Computed values

Task: estimate the r²SCAN+D4 result for CsGaSbH [P3m1].
Answer: heat of formation -0.41 eV per atom